Simulation summary

HSE06 on r²SCAN+rVV10 geometries predicts that a free-standing θ-Al2O3(001) slab (C2/m) with 3 cation layers (hkl relative to a 11.8 Å × 2.9 Å × 5.6 Å cell, unpassivated) (remark: not checked against measurements) has a γ_surf (mean of both faces) of 1.91 J/m^2, an energy relative to the bulk α (corundum, R-3c) phase of 725.4 meV per cation, an energy of the crystal that it was cut from relative to the bulk α (corundum, R-3c) phase of 44.9 meV per cation and an abs(E_vac(top face) − E_vac(bottom face)) of 0.66 eV.

r²SCAN+rVV10 with HSE06 band edges + a hydrogenic model with r²SCAN's band mass gives Cl_S in wurtzite cadmium sulfide (at the chemical-potential limit giving the lowest formation energy, Δμ(Cl) = -2.14 eV, Δμ(S) = -1.57 eV (elemental references)) (remark: not checked against measurements) a formation energy at the VBM for charge state 0 of 0.83 eV.

transition-state theory on ωB97M-V//r²SCAN+rVV10 gives the etch step (*O)Si(CH3)3 + HF(g) → (*O)SiF(CH3)2 + CH4(g) (HF replacing CH3) on (101) surface of α-cristobalite SiO2 bearing 2.4 trimethylsiloxy and 2.4 OH groups per nm² (surface unit cell of 1.63 nm²) (remark: r2SCAN+rVV10 missed its lab check on barriers) a log10 of the rate of passing over the activation barrier in s⁻¹ per available site, gas reactant at 1 Torr, 25 °C of -20.3, a log10 of the rate of passing over the activation barrier in s⁻¹ per available site, gas reactant at 1 Torr, 250 °C of -10.6, a log10 of the rate of passing over the activation barrier in s⁻¹ per available site, gas reactant at 1 Torr, 600 °C of -5.3, a log10 k_ads→TS (s⁻¹) at 25 °C, adsorbed state as reactant of -16.0, a log10 k_ads→TS (s⁻¹) at 250 °C, adsorbed state as reactant of -4.1 and a log10 k_ads→TS (s⁻¹) at 600 °C, adsorbed state as reactant of 2.2.

a collision-limit estimate on ωB97M-V//PBE0-D3(BJ) predicts that the gas-phase reaction GeH3(iBu) → GeH3 + iBu (remark: not checked against measurements) has an upper limit of log10 k∞ (k∞ in s⁻¹) at 200 °C of -15.5, an upper limit of log10 k∞ (k∞ in s⁻¹) at 300 °C of -9.5 and an upper limit of log10 k∞ (k∞ in s⁻¹) at 400 °C of -5.3.

r²SCAN+rVV10 gives Ru grown pseudomorphically on Au(110) a lattice mismatch strain of the film against fcc (110) at the same volume per atom (positive if the film is stretched) of 8.8 %.

r2SCAN meta-GGA gives an O atom (bonded to 2 Ga and 2 Zn; 4.00 Å from the defect) at interstitial H (charge -1; as H on metal; nearest metals In at 1.8 Å, In at 1.8 Å, Ga at 2.7 Å, Ga at 3.1 Å and In at 3.2 Å) in InGaZnO4 with an amorphous structure (remark: such values missed their lab check; a learned potential made the glass; usually not the lowest form at this charge) a ¹⁷O C_Q of 2.98 MHz and a quadrupolar asymmetry of 0.44.

transition-state theory on r²SCAN+rVV10 (no better than guessing on published processes) predicts that the initial uptake of tetrakis(ethylmethylamido)hafnium with no inhibitor on uncovered Cu(111) compared with hydroxyl-covered monoclinic ZrO2(-111), bridging OH density 4.5 nm⁻² (P_prec = 10 Pa) (remark: this method missed its lab check on sticking probabilities; first steps on ideal surfaces, not a film's selectivity; this approach missed its lab check on selectivity; uptake on Cu(111) may be too high; uptake on ZrO2 may be too high) has a log10 of the relative uptake rate on Cu(111) versus ZrO2 at 150 °C of 0.0, a log10 of the relative uptake rate on Cu(111) versus ZrO2 at 250 °C of 0.0 and a log10 of the relative uptake rate on Cu(111) versus ZrO2 at 350 °C of 0.0.

PBEsol on r²SCAN+rVV10 geometries predicts that the 180° domain wall on (010) in polar orthorhombic (Pca21) Zr0.929Si0.071O2 (tetragonal pattern in antiphase across the wall, in-register polar layers, local Pbca (space group 61) arrangement, 168-site random-alloy model, one configuration only) (remark: not checked against measurements) has a σ_DW of 27 mJ/m².

r²SCAN-D4//ωB97X-D3(BJ) gives loss of neutral NH3 on electron ionization of gas-phase Ni(NH3) to leave Ni⁺ and 2 free electrons (remark: not checked against measurements; a ground state's spin is unsure) a 0 K thermochemical limit for the reaction of 8.97 eV.

DD-r²SCAN predicts that the V_Si–B_Ge complex in zinc-blende SiGe (ordered alloy, total magnetic moment 2 μB for q = -1 and 1 μB for q = -2) (remark: the spin is unsure; the pair isn't bound at some charges) has a transition level ε(−/2−) measured from the VBM of 0.86 eV and a transition level ε(−/2−) measured down from the CBM of 0.23 eV.

LAK on r²SCAN geometries predicts that an O atom (bonded to 3 In; 3.85 Å from the defect) at interstitial H (charge -1; as a hydroxyl; nearest metals Zn at 2.5 Å, Zn at 2.6 Å, Ga at 2.7 Å, In at 2.8 Å and Ga at 3.0 Å) in non-crystalline In–Ga–Zn oxide with [In]:[Ga]:[Zn] = 2:1:1 (remark: such values missed their lab check; a learned potential made the glass; the structure isn't a minimum in HSE06; metals trap two of the electrons, and in HSE06 such forms are almost never as stable as charge +1; includes a lasting rearrangement of the glass) has a ¹⁷O C_Q of 5.29 MHz.

r2SCAN meta-GGA predicts that a Ga atom (bonded to 5 O; 3.84 Å from the defect) at an O vacancy (charge 0; the missing O was bonded to 4 In; nearest metals In at 1.9 Å, In at 2.1 Å, In at 2.2 Å, In at 2.6 Å and In at 3.6 Å) in amorphous indium gallium oxide with an atomic In:Ga ratio of 2:1 (remark: not checked against measurements; a learned potential made the glass; it may ionize in a larger cell; with the core hole its sign may differ) has a Ga 1s XPS binding energy shift (initial-state approximation) referenced to the mean of all Ga sites in the defect-free film of -0.16 eV and an initial-state Ga 1s core-level binding energy shift relative to the same atom in the defect-free structure of 0.04 eV.

r²SCAN on r²SCAN+rVV10 geometries predicts that (Y_Zr, V_O) defect pair at the 180° domain wall parallel to (010) in the polar orthorhombic Pca2₁ phase of ZrO2 (for a complex in the +1 charge state at (0, 0, 0) and (-0.25, -0.25, 0.25) of the nonpolar parent cell, one per 54 Å² of wall, 3-fold oxygen site, tetragonal distortion inverted, polar layers in registry, Pbca-like wall advancing as O moves through the cation plane) (remark: not checked against measurements) has a domain-wall motion barrier without the defect, for the same wall area of 0.688 eV.

r²SCAN+rVV10 predicts that S-covered Cu(110) at a coverage of 11.2 S atoms/nm², starting from the clean surface (surface unit cell of 0.72 nm²) (remark: a rebuilt layer, which a real surface needn't reach) has a mean q_Bader(Cu) before modification, lifted surface Cu bonded to 3 added S atoms of -0.01 e, a final mean Bader charge on lifted surface Cu with 3 bonds to added S of 0.50 e, a Cu–Cu distance prior to modification, averaged over the intact back bonds of a lifted surface Cu that ends up bound to 3 added S of 2.478 angstrom and a bond length d_avg after modification (unbroken backbonds to Cu neighbors, lifted surface Cu coordinated to 3 added S) of 2.669 angstrom.

r²SCAN+rVV10//rev-vdW-DF2 gives the reaction CH3CH(CH3)CH(CH3)CH3* → CH3CH(CH3)C(CH3)CH3* + H* on Ru(10-15) (remark: not checked against measurements) a reaction energy for separately adsorbed reactants and products of -0.37 eV.

optB88-vdW on rev-vdW-DF2 geometries predicts that an ordered monolayer of the thiol C12H26S (R-SH → RS* + ½ H2, R = dodecyl) on bare Mo(110) (4.77 molecules per nm², 1 per cell) (remark: not checked against measurements) has a monolayer formation energy per molecule from the uncoated substrate and the vapor (negative values favorable) of -3.75 eV.

HSE06 hybrid DFT gives P on Te's site in free-standing monolayer 2H-WTe2 (remark: such values missed their lab check) a transition level ε(+/0) measured from the VBM of -0.04 eV, a transition level ε(+/0) measured down from the CBM of 1.56 eV, an absolute (+1/0) transition level (vacuum level = 0) of -5.03 eV, a transition level ε(0/−) measured from the VBM of 0.52 eV, a transition level ε(0/−) measured down from the CBM of 1.00 eV and an absolute (0/-1) transition level (vacuum level = 0) of -4.47 eV.

B2GP-PLYP-D3(BJ)//ωB97X-D3(BJ) predicts that the gas-phase dissociative ionization e⁻ + ZrCpMe3 → ZrCpMe2⁺ + CH3 + 2 e⁻ (remark: not checked against measurements) has a 0 K thermochemical limit for the reaction of 8.95 eV.

RPBE on r²SCAN geometries gives Si_Nb in cubic niobium (space group Im-3m, no. 229) (remark: not checked against measurements) an E_sol(Si) vs. bulk Si of -1.00 eV.

a collision-limit estimate on ωB97M(2)//PBE0-D3(BJ) predicts that the gas-phase reaction TaF3(OH)2 → TaF2(OH)2 + F (remark: not checked against measurements) has an upper limit of log10 k∞ (k∞ in s⁻¹) at 200 °C of -47.3, an upper limit of log10 k∞ (k∞ in s⁻¹) at 300 °C of -36.0 and an upper limit of log10 k∞ (k∞ in s⁻¹) at 400 °C of -28.1.

r2SCAN meta-GGA predicts that Sb substituting for Si at the coincidence interface of tetragonal MoSi2(110) with Si-terminated 3C-SiC(111) (one impurity atom per 0.71 nm², near-coincidence match of 4:9 surface cells, in-plane rotation 0.1°, misfit accommodated by straining SiC -2% and -2.3%) (remark: this method missed its lab check; an idealized interface, with no sites tried inside the SiC) has a Rice-Wang ΔW_sep per solute, solute retained on the cleaved MoSi2 surface (< 0 embrittling) of -1.38 eV and a change in ideal work of separation per unit area on solute segregation, solute remaining on the MoSi2 surface of -0.31 J/m^2.

LAK on r²SCAN geometries gives a Ga atom (bonded to 4 O and 1 H; to 4 O without the defect; 1.66 Å from the defect) at interstitial H (charge -1; as H on metal; nearest metals Ga at 1.6 Å, Ga at 1.7 Å, Ga at 2.9 Å, Ga at 3.1 Å and Ga at 3.2 Å) in amorphous In-Ga-Zn oxide (In:Ga:Zn = 1:4:1) (remark: such values missed their lab check; a learned potential made the glass; usually not the lowest form at this charge) a ⁷¹Ga quadrupolar coupling constant C_Q of 16.3 MHz.

B2GP-PLYP-D3(BJ)//ωB97X-D3(BJ) predicts that the gas-phase dissociative ionization e⁻ + PCl2(OiPr) → PCl(OiPr)⁺ + Cl + 2 e⁻ (remark: not checked against measurements) has a 0 K thermochemical limit for the reaction of 10.67 eV.

r2SCAN meta-GGA predicts that V_Al in cubic Al-Li compound Al3Li (space group Pm-3m, no. 221) (remark: not checked against measurements; its lowest form is Li vacancy plus Li on Al's site) has a volume of migration of 2.9 Å3, a Vineyard prefactor of 8.2 THz and a magnitude of the unstable-mode frequency at the saddle point of 3.4 THz.

r²SCAN+rVV10 gives the reaction Mo(C6H6)* + H2 → Mo(H2)* + C6H6 (with the co-reactant's H-H bond parted) on amorphous Si3N4 with 4.3 NH2 and 4.3 NH per nm², carrying the product of Mo(C6H6)2 → Mo(C6H6)* + C6H6 (1.16 nm² cell) (remark: not checked against measurements; a higher saddle may lie on the way; a lower path may exist; a structure isn't fully relaxed; its edge-sharing tetrahedra may be unusually reactive; its electronic state is in doubt; one patch of a glass that a learned potential made; the precursor's own reaction is doubtful; the products lie above the transition state; the saddle may be that of another motion; the slab has a lower form) an E_TS relative to the separated reactants of 1.83 eV.

r²SCAN+rVV10 gives HCl on hydroxylated w-ZnO(0001) with 5.6 bridge-bonded OH per nm² (coverage 0.92 per nm², reacted: split into Cl (on Zn) and H (on O), 1 Cl-H bond opened) (remark: the slab has an unscreened polarization field) a total Bader charge of the atoms originally in the adsorbate of -0.10 e and a change in vacuum level on adsorption of 0.74 eV.

RPBE//rev-vdW-DF2 gives splitting of chemisorbed Rh(CH2CHCH) into a rhodium adatom and adsorbed CH2CHCH on Rh(211) (remark: the saddle has no imaginary mode on a rigid slab) an activation energy from the adsorbed reactant of 0.45 eV.

rev-vdW-DF2 gives the reaction N(CH3)2(a) → CH3NCH2(a) + H(a) on RhSi(011) in the MnP structure with Si termination (axes b < a < c) a r(C···H) of the scissile bond in the transition structure of 1.67 angstrom, a magnitude of the TS imaginary frequency with the slab atoms held fixed of 655 cm-1, a total net Bader charge of the adsorbed species in the TS geometry of -0.74 e and an E_ZPE(TS) − E_ZPE(IS) of -0.13 eV.

r²SCAN+rVV10 predicts that a short-circuited TaN(001)/Hf0.5Zr0.5O2(001)/TaN(001) heterostructure with Hf0.5Zr0.5O2 in the polar orthorhombic phase (Pca2_1) (abrupt monodomain MFM stack, ordered alloy of 8 cation layers, rs-TaN strained to the ferroelectric's lattice, P with respect to cubic fluorite) (remark: this method missed its lab check; the electrode is strained by up to 6.9%; includes any change in the interface's bonding) has a ferroelectric modulation of the electron barrier height (polarisation away from minus towards the electrode) of 0.36 eV, an electron barrier change ΔΦ_n upon switching, scaled to the thick-film limit (polarization away from the electrode minus toward it) of 0.39 eV and an effective screening length of the metal–ferroelectric interface of 0.032 angstrom.

transition-state theory on r²SCAN+rVV10 predicts that the reaction P (adatom) + Ge (top layer) → P (top layer) + Ge (adatom) (an adatom's exchange into the top layer) on clean Si(001)-(2×1) with its surface layer replaced by Ge (surface cell area 2.36 nm²) (remark: not checked against measurements) has a log10 of the rate constant in s⁻¹ at 400 °C of 7.1, a log10 of the rate constant in s⁻¹ at 600 °C of 8.4, a log10 of the rate constant in s⁻¹ at 800 °C of 9.2 and a log10 of the rate constant in s⁻¹ at 1000 °C of 9.8.

r²SCAN+rVV10 predicts that Pd grown pseudomorphically on Pt(111) (remark: this method missed its lab check on wetting; the slab's magnetism may be an artefact) has a monolayer binding energy per adatom, relative to atoms in vacuum, for the first ML (> 0 if bound) of 4.51 eV and an energy cost per atom of placing the first monolayer in the second layer, with the substrate's top layer above it of -0.08 eV.

r²SCAN (VASP) predicts that Sn on In's site at the intrinsic stacking fault on (111) in InP (space group F-43m) (charge +1, relative to its site in the bulk on the polar fault's lower-energy side) (remark: not checked against measurements; uncertain by about 0.005 eV from the potential step across the fault) has an E_seg (hexagonal stacking, 0.4 Å from the fault midplane toward the cation face) of 0.018 eV, a relative defect energy ΔE at a hexagonal (h) site 3.0 Å from the fault mid-plane towards the anion-polar face of 0.035 eV, a site energy ΔE in a cubic stacking environment, 3.9 Å from the centre of the planar defect towards the cation-terminated face of 0.000 eV and a site energy ΔE in a cubic stacking environment, 10.7 Å from the centre of the planar defect towards the cation-terminated face of 0.000 eV.